Within LDA, the (110) surface of MnPt2Al (space group P4/mmm) (4.0 Å film) (remark: not the ground state) is found to have a mean density of states in a window of roughly ±0.2 eV centred on E$_F$ of 0.530 states/eV per atom and a largest atomic spin magnetic moment of 4.065 μB.
A (110) surface slab of RhPt$_2$Al$_3$ (thickness ≈ 8 Å, Cu substituted for the outermost Al) was studied in vdW-DF3-opt2, where its mean density of states in a window of roughly ±0.2 eV centred on E$_F$ equals 0.456 states/eV per atom.
Within PBEsol, CoNi$_3$(11$\bar{2}$0) (space group P$\bar{6}$m2) (6.1 Å thin film) is found to have a mean density of states in a window of roughly ±0.2 eV centred on E$_F$ of 1.536 states/eV per atom, a degree of spin polarisation around E$_F$ of -75.61 % and a largest atomic spin magnetic moment of 1.957 μB.
Within r2SCAN+SOC, TaPt$_5$ (space group Cmmm) is found to have a mean density of states in a window of roughly ±0.2 eV centred on E$_F$ of 0.683 states/eV per atom.
Within vdW-DF2, Zr$_4$C$_2$SbS(11$\bar{2}$0) (space group P$\bar{6}$m2) (5.1 Å thin film) is found to have a mean density of states in a window of roughly ±0.2 eV centred on E$_F$ of 0.529 states/eV per atom.
SrLaAgIn (space group F$\bar{4}$3m) was studied in HSEsol+SOC, where its mean density of states in a window of roughly ±0.2 eV centred on E$_F$ equals 0.635 states/eV per atom and its average band velocity magnitude at E$_F$ equals 4.628 10⁵ m/s.
YCuAs$_2$(100) (space group I4/mmm) (5.8 Å thin film) was studied in HSE06, where its mean density of states in a window of roughly ±0.2 eV centred on E$_F$ equals 0.312 states/eV per atom.
Within r2SCAN+SOC, NbTi$_5$C$_6$(010) (space group C2/m) (4.6 Å thin film) is found to have a mean density of states in a window of roughly ±0.2 eV centred on E$_F$ of 0.518 states/eV per atom.
Within r²SCAN, Sc3Co2Zn (space group P4/mmm) is found to have a mean density of states in a window of roughly ±0.2 eV centred on E$_F$ of 0.493 states/eV per atom.
BaSrRhGe (space group R3m) was studied in mBEEF, where its mean density of states in a window of roughly ±0.2 eV centred on E$_F$ equals 0.985 states/eV per atom.
A (100) surface slab of TiAu (thickness: approx. 14 Å) was studied in SOGGA, where its mean density of states in a window of roughly ±0.2 eV centred on E$_F$ equals 1.172 states/eV per atom, its degree of spin polarisation around E$_F$ equals 1.80 % and its largest atomic spin magnetic moment equals 0.707 μB.
Fe$_3$Co$_2$ (space group P4/mmm) was studied in LDA, where its mean density of states in a window of roughly ±0.2 eV centred on E$_F$ equals 0.536 states/eV per atom, its degree of spin polarisation around E$_F$ equals -40.84 % and its largest atomic spin magnetic moment equals 2.838 μB.
The (11-20) surface of CoPtCu4 (space group P-3m1) (7.8 Å film) was studied in PBEsol, where its mean density of states in a window of roughly ±0.2 eV centred on E$_F$ equals 0.714 states/eV per atom, its degree of spin polarisation around E$_F$ equals -36.32 % and its largest atomic spin magnetic moment equals 1.796 μB.
AgCu$_2$Al (space group Pmmn) was studied in PBEsol, where its mean density of states in a window of roughly ±0.2 eV centred on E$_F$ equals 0.325 states/eV per atom.
The (001) surface of TiWSi (space group Pnma) (8.0 Å film) was studied in LDA, where its mean density of states in a window of roughly ±0.2 eV centred on E$_F$ equals 0.635 states/eV per atom.
SrY$_4$Rh$_5$ (space group P4/mmm) was studied in HSE06 (remark: doubtful), where its mean density of states in a window of roughly ±0.2 eV centred on E$_F$ equals 0.368 states/eV per atom.
Sc$_5$Ag$_4$Zn(110) (space group P4/mmm) (4.8 Å thin film) was studied in HISS, where its mean density of states in a window of roughly ±0.2 eV centred on E$_F$ equals 0.791 states/eV per atom.
Ti$_2$MoGe$_6$(001) (space group C222) (20.1 Å thin film) was studied in HSE12, where its mean density of states in a window of roughly ±0.2 eV centred on E$_F$ equals 0.421 states/eV per atom.
Within r²SCAN, a (100) surface slab of Mn$_3$Ga$_2$Al$_2$ (slab thickness of about 8 Å, indexed in the ordered cell, Al atoms nearest the surface replaced with Sn) is found to have a mean density of states in a window of roughly ±0.2 eV centred on E$_F$ of 0.479 states/eV per atom, a degree of spin polarisation around E$_F$ of -41.60 % and a largest atomic spin magnetic moment of 3.509 μB.
LaNi$_2$Ga(10$\bar{1}$0) (space group P6$_3$/mmc) (3.6 Å thin film) was studied in r2SCAN+rVV10, where its mean density of states in a window of roughly ±0.2 eV centred on E$_F$ equals 0.792 states/eV per atom.
Within optB86b-vdW, ThSi2-type uranium disilicide(100) (5.8 Å thin film) is found to have a mean density of states in a window of roughly ±0.2 eV centred on E$_F$ of 2.422 states/eV per atom.
TaW(311) (space group Fd$\bar{3}$m) (7.7 Å thin film) was studied in r²SCAN, where its mean density of states in a window of roughly ±0.2 eV centred on E$_F$ equals 0.943 states/eV per atom.
Within r²SCAN, a (100) surface slab of LaPtAuAl$_2$ (slab thickness of about 9 Å, indexed in the ordered cell, Al atoms nearest the surface replaced with Cd) is found to have a mean density of states in a window of roughly ±0.2 eV centred on E$_F$ of 0.616 states/eV per atom.
Within PBEsol, YScCSe (space group P6$_3$mc) is found to have a mean density of states in a window of roughly ±0.2 eV centred on E$_F$ of 0.088 states/eV per atom, a Voigt–Reuss–Hill shear modulus of 75.81 GPa, a Young's modulus E in the Hill approximation of 186.0 GPa, an elastic stiffness constant C$_{11}$ of 203.1 GPa, an elastic stiffness constant C$_{12}$ of 68.34 GPa and an elastic stiffness constant C$_{13}$ of 61.74 GPa.
Within HSE06, Y$_2$IrNi(010) (space group Amm2) (11.6 Å thin film) is found to have a mean density of states in a window of roughly ±0.2 eV centred on E$_F$ of 0.505 states/eV per atom.
Pt$_2$AgB(11$\bar{2}$0) (space group R3m) (6.0 Å thin film) was studied in HSE06 (remark: doubtful), where its mean density of states in a window of roughly ±0.2 eV centred on E$_F$ equals 0.196 states/eV per atom.
Within r²SCAN, the (010) surface of LuB2C (space group Pbam) (13.5 Å film) is found to have a mean density of states in a window of roughly ±0.2 eV centred on E$_F$ of 0.222 states/eV per atom.
Within LDA+SOC, a (001) film of Sc3Zr2Co2 (about 15 Å thick (on the ordered crystal's own axes), with Y for the outermost Sc) is found to have a mean density of states in a window of roughly ±0.2 eV centred on E$_F$ of 1.284 states/eV per atom.
Within HSE06, Sn$_4$S$_5$(001) (space group I4/m) (8.3 Å thin film) is found to have a mean density of states in a window of roughly ±0.2 eV centred on E$_F$ of 0.341 states/eV per atom.
Within BEEF-vdW, Pt$_2$Cu$_3$Al$_2$(11$\bar{2}$0) (space group R3m) (5.5 Å thin film) is found to have a mean density of states in a window of roughly ±0.2 eV centred on E$_F$ of 0.403 states/eV per atom.
La$_2$Ni$_4$P$_3$(100) (space group I$\bar{4}$m2) (5.9 Å thin film) was studied in r2SCAN+rVV10, where its mean density of states in a window of roughly ±0.2 eV centred on E$_F$ equals 0.671 states/eV per atom.
Within HSE06, MoRu$_4$Al$_3$(100) (space group I4/mmm) (10.6 Å thin film) is found to have a mean density of states in a window of roughly ±0.2 eV centred on E$_F$ of 0.373 states/eV per atom.